ZrCrAl in Amm2, No. 38 / r²SCAN / formation energy -0.28 eV/atom
Mg6GaBi3 in Pbam, No. 55 / r²SCAN+rVV10 / states at the Fermi level per eV per atom of its element (Ga 4s) 0.021 / states at the Fermi level per eV per atom of its element (Ga 4p) 0.40 / states at the Fermi level per eV per atom of its element (Bi 6s) 0.013 / states at the Fermi level per eV per atom of its element (Bi 6p) 0.14
gadolinium pyrosilicate (Gd2Si2O7) in P21/c, No. 14 / r²SCAN / bulk over shear modulus 2.30 / longitudinal sound speed 6.30 km/s / transverse sound speed 3.30 km/s / mean sound speed 3.69 km/s / Debye temperature 464 K / minimum lattice thermal conductivity 1.3 W/(m K)
CaSnI4 in C2/m, No. 12 / r²SCAN+rVV10 / mean Bader basin volume (Ca) 14.6 Å³ / mean Bader basin volume (Sn) 25.1 Å³ / mean Bader basin volume (I) 50.5 Å³
Fe3GaAl in R-3m / r²SCAN / absorption of a small sphere in water (400 to 700 nm) 17 μm²/μm³ / absorption of a small sphere in water (700 to 1350 nm) 4.7 μm²/μm³
Nb2PtGa in Pmmm, No. 47 / r²SCAN / permittivity at 633 nm (ε1) 4.7 / permittivity at 633 nm (ε2) 26
Cr2Rh6Pt in C2/m, No. 12 / r²SCAN / net magnetic moment 0.00 μB/atom
Zn2TaMoO6 in P21/m, No. 11 / r²SCAN+U / distance to the next valence band of its spin 0.00 eV
barium superoxide (Ba(O2)2) in C2, No. 5 / r²SCAN / elastic constant (C46) -8.4 GPa
Y2ZnGa2 in C2/m, No. 12 / r²SCAN / nearest neighbours (Zn–Ga) 2.53 Å / nearest neighbours (Y–Ga) 3.01 Å
As2TeI in R-3m / r²SCAN+rVV10 / states at Fermi level with spin-orbit coupling 0.02 per eV per atom
NaCe2Ag3S6 in C2/m, No. 12 / r²SCAN / mean Bader charge (Na) 0.86 e / mean Bader charge (Ag) 0.48 e / mean Bader charge (Ce) 1.94 e / mean Bader charge (S) -1.03 e
Hf6Ru5Rh in Immm / r²SCAN / mean interband ε2 from 800 to 2500 nm 30
Sc2Ag2Al in Cmmm, No. 65 / r²SCAN / colour CIELAB (L*) 80 / colour CIELAB (a*) 0.00 / colour CIELAB (b*) 7 / colour CIELAB (C*) 7
Sc3In3UTe8 in R-3m / HSE / theoretical band gap 0.00 eV
MnFe4SiB2 in I4/mcm, No. 140 / r²SCAN / field gradient Vzz (Mn) 2.07 ×10²¹ V/m² / field gradient's asymmetry (Mn) 0.00 / quadrupole coupling size (Mn) 16.5 MHz / highest NQR line (Mn) 4.96 MHz / field gradient Vzz (Fe) 2.72 ×10²¹ V/m² / field gradient's asymmetry (Fe) 0.03
C8H12CuN6O8 in P21/c, No. 14 / HSE / sizes of the largest moments within atomic spheres (Cu) 0.76 μB
Sc2OsZn in P4/mmm, No. 123 / r²SCAN / formation energy -0.50 eV/atom
Eu8In3 in P-1, No. 2 / r²SCAN / volume 35.1 Å³/atom
K2Fe(SO4)F3 in Pbcn, No. 60 / r²SCAN+U / gap slope with pressure 1.4 meV/GPa / theoretical gap slope with log volume -0.05 eV / theoretical least direct gap slope with log volume -0.06 eV / log moment slope with log volume 0.00 / hydrostatic bulk modulus 32.8 GPa
Ti5Nb2Pd in I4/mmm, No. 139 / r²SCAN / formation energy -0.10 eV/atom
C18H21N in P-1, No. 2 / r²SCAN+rVV10 / nearest neighbours (C–H) 1.08 Å / nearest neighbours (C–N) 1.16 Å / nearest neighbours (C–C) 1.39 Å
PrAgSn in P63mc, No. 186 / r²SCAN / permittivity at 633 nm (ε1) 0.91 / permittivity at 633 nm (ε2) 27
InHfF5 in P21/c / r²SCAN / electron density of states mass 4.0 m_e / effective density of conduction states at 300 K 2e+20 per cm³ / distance to the next conduction band 0.12 eV / hole mass 4.5 m_e / hole density of states mass 11 m_e / effective density of valence states at 300 K 9.5e+20 per cm³
PuTe2 in P4/nmm / r²SCAN+rVV10 / site moments (Pu) 5.08 μB
Ti6AlSi in P-6m2, No. 187 / r²SCAN / theoretical band gap 0.00 eV
BaCu2Sn2 in C2/m, No. 12 / r²SCAN / unscreened plasma energy of free electrons 3.97 eV / least unscreened plasma energy over polarisations 3.49 eV / lowest plasmon 11.68 eV / sunlight absorbed by an opaque piece 50 % / daylight through a 10 nm film 26 % / width of hyperbolic range 0.00 eV
Rb2NaPdF6 in I4/mmm / r²SCAN / quadrupole coupling size (Na) 1.83 MHz / highest NQR line (Na) 0.915 MHz
YSn2Se4 in Cmcm, No. 63 / r²SCAN+rVV10 / nearest neighbours (Sn–Se) 2.82 Å / nearest neighbours (Y–Se) 2.83 Å
Ti5Ni4Ir in P4/mmm, No. 123, 193Ir Mössbauer effect / r²SCAN / isomer shift against Ir metal (Ir) 1.37 mm/s
YNbCo2Sb2 in Pmn21, No. 31 / r²SCAN / volume 19.1 Å³/atom
Tl2Cr2US6 in C2/m, No. 12 / r²SCAN / mean Bader charge (Tl) 0.64 e / mean Bader charge (Cr) 1.39 e / mean Bader charge (U) 2.11 e / mean Bader charge (S) -1.03 e